Computed values

- Au4Cu4Ge (gold copper germanide) (I4/mmm, no. 139): PBEsol lowest optical phonon at the zone centre (negative if imaginary) 10.14 cm⁻¹
- InGa5P3As3 (Pmm2, no. 25): SevenNet-0 (machine-learned potential) bulk modulus 65 GPa
- IrSbTe (Pmn21, no. 31), at the lattice parameters of IrAsTe: PBEsol shear modulus (Hill average) 83.51 GPa, Young's modulus (Hill average) 222.7 GPa, Poisson's ratio (Hill average) 0.334, longitudinal speed of sound in a polycrystal 5.277 km/s, transverse speed of sound in a polycrystal 2.637 km/s
- CeSeF (P63/mmc), on the lattice of CeSF: PBEsol net moment 0.31 μB/atom
- Hg4As3P5 (P1, no. 1): HSE06 energy of formation 0.00 eV/atom
- K2TaAlO6 (potassium tantalum aluminum oxide) (Fm-3m, no. 225), uniaxial strain ε = -1.5% along [001]: r2SCAN+SOC density of states within about 0.2 eV of the Fermi level 0.584 states/eV per atom, energy relative to the unstrained cell 2.267 meV/atom, uniaxial stress, positive in tension -4.205 GPa
- BePb2SnTe4 (P2/m): r2SCAN density 7.211 g/cm³, mean distance to the nearest neighbour 2.948 Å, lattice constant a 7.519 Å, lattice constant b 4.420 Å, lattice constant c 7.693 Å, β of the conventional cell 108.6 °
- Nb5Pb intermetallic (Cmmm, no. 65), biaxially strained by -1% in the (010) plane: HSE06 density of states within about 0.2 eV of the Fermi level 0.626 states/eV per atom, energy relative to the unstrained cell 3.357 meV/atom, mean in-plane stress, positive in tension -2.819 GPa
- GdNi4Ga2Al intermetallic (R-3m, no. 166): PBEsol volume 14.1 Å³/atom
- ZrVS2 (zirconium vanadium sulfide) (Pmma, no. 51), at the lattice parameters of ZrTiS2: r2SCAN net moment 0.43 μB/atom
- Ag2CdSiS2Se2 (C2, no. 5), biaxially strained by +0.8% in the (001) plane: r2SCAN mean electron mass 0.17 m_e
- LiAgC2 (lithium silver carbide) (P-6m2, no. 187): r2SCAN mean electron mass 0.33 m_e
- PdNi5 intermetallic (P-62m, no. 189): LDA density of states within about 0.2 eV of the Fermi level 1.977 states/eV per atom, spin polarisation near the Fermi level -83.67 %, largest spin moment on one atom 0.668 μB
- Bi2WO6 (bismuth tungstate) (C2/m, no. 12), uniaxial strain ε = -3% along [010]: PBEsol mean electron mass 1.07 m_e
- C14H12O8S4 (P-1, no. 2), at p = 1.5 GPa: DD-r2SCANH calculated smallest direct gap 2.405 eV
- RuAgPtNiAl4 (Pmmm, no. 47): rMS-RPBEl density of states within about 0.2 eV of the Fermi level 0.279 states/eV per atom
- UPtGa5 intermetallic (P4/mmm, no. 123): r2SCAN (remark: not the ground state; doubtful) net moment 0.15 μB/atom
- B6PBi3Sb2 (P3m1), +0.8% uniaxial strain along [1-100]: vdW-DF2 volume 20.0 Å³/atom
- Li2HgSiSSe3 (P1, no. 1), P1-ordered, unlike-pair fraction 50%: PBEsol mean electron mass 0.18 m_e
- C6H5NO2 (P-1, no. 2), at p = 2 GPa: r2SCAN+rVV10 calculated smallest direct gap 3.462 eV
- TaSn3S5Te3 (P3m1, no. 156): SCAN+rVV10 volume 24.6 Å³/atom
- sudovikovite (platinum diselenide), uniaxial strain ε = +1% along [11-20]: MN12-L density of states within about 0.2 eV of the Fermi level 0.077 states/eV per atom
- Li2MnSiSe4 (I-42m, no. 121), biaxially strained by +2.25% in the (001) plane: PBEsol+SOC largest spin moment on one atom 4.297 μB, largest orbital moment on one atom, in size 0.019 μB
- FeNiAl2 intermetallic (P4/mmm, no. 123): SevenNet-0 (machine-learned potential) shear modulus (Hill average) 74.18 GPa, Young's modulus (Hill average) 200.0 GPa, elastic constant C11 267.0 GPa, elastic constant C12 186.8 GPa, elastic constant C13 192.6 GPa, elastic constant C33 300.5 GPa